Simulation summary

According to r2SCAN+rVV10, the etch step (*O)3SiF + HF(g) → (*O)2SiF2 + *OH (HF breaking the Si-O back bond) on OH-terminated a-SiO₂, 4.1 OH/nm² (at a site where one Si atom starts bonded to F at 1.58, O at 1.60, O at 1.61, O at 1.63 Å, 1.45 nm² cell) (remark: one patch of a glass that a learned potential made; one site of one small amorphous model; the reference surface relaxed to a lower form; the surface is metastable, as it has a lower form) has a zero-point correction to the activation barrier (from the adsorbed state) of -0.08 eV, a zero-point correction to the transition-state energy (relative to the separated reactants) of 0.00 eV, a zero-point correction to the adsorption energy before reaction of 0.08 eV and a zero-point correction to the reaction energy (from the separated reactants to the product) of 0.09 eV.
At the r2SCAN+rVV10 level, the reaction SiHCl3(g) → SiHCl2* + Cl* (dissociative adsorption) at two neighbouring rebonded atoms at a step's foot (bare Si and bare Si) on otherwise H-covered Si(001)-2×1 with rebonded SB steps (4.73 nm² cell) shows a zero-point correction to the activation barrier (from the adsorbed state) of -0.03 eV, a zero-point correction to the transition-state energy (relative to the separated reactants) of -0.03 eV, a zero-point correction to the adsorption energy before reaction of 0.01 eV and a zero-point correction to the reaction energy (from the separated reactants to the product) of 0.02 eV.